## Sn3Ge4C in P3m1
MS2 results
density of states within about 0.4 eV of the Fermi level: 0.142 states/eV per atom

## rhombohedral copper bismuth sulfide (CuBiS$_2$) in R$\bar{3}$m, (11$\bar{2}$0) facet, d$_{slab}$ = 6.3 Å
HSE06 hybrid DFT results
calculated smallest direct gap: 1.158 eV
experiment: bulk CuBiS2 (Pnma): band gap 1.65 eV